DFT results

Fe2Al, (0001) film, about 10 Å thick ({111} on the underlying cubic axes) by r2SCAN meta-GGA => DOS within ~0.2 eV of E_F 0.612 states/eV per atom, DOS spin polarization near E_F -34.56 %, maximum local spin moment 2.570 μ_B
MoAl₁₂ in Im3̄, No. 204, substitutional nickel impurity at the aluminum site (NiAl), 4.17% Ni doping by HSE06 hybrid DFT => DOS within ~0.4 eV of E_F 0.379 states/eV per atom